Crystal, Space group, Case, Method, Result
BAs0.369P0.631, F-43m, random solid solution, r²SCAN, mean separation between nearest-neighbor boron and phosphorus atoms 1.98 Å; mean separation between nearest-neighbor boron and arsenic atoms 2.05 Å
Ta2V0.5Fe0.5O6, P42/mnm, random solid solution, r²SCAN+U, mean separation between nearest-neighbor vanadium and oxygen atoms 2.13 Å; mean separation between nearest-neighbor iron and oxygen atoms 2.14 Å